Computed values

Q: What does rev-vdW-DF2 give for V2WS4Te2 (P3m1)?
A: The density is 6.129 g/cc, the average distance from each atom to its closest neighbor is 2.496 Å, the a-axis lattice constant is 3.281 Å, the length of lattice vector c is 19.45 Å and the avg. NN distance at the V site (6 neighbors) is 2.387 Å.

Q: What does PBEsol give for NaCuPS4 (I-4)?
A: The density is 2.598 g/cc, the average distance from each atom to its closest neighbor is 2.187 Å, the a-axis lattice constant is 6.428 Å, the length of lattice vector c is 7.602 Å and the avg. NN distance at the Na site (4 neighbors) is 2.747 Å.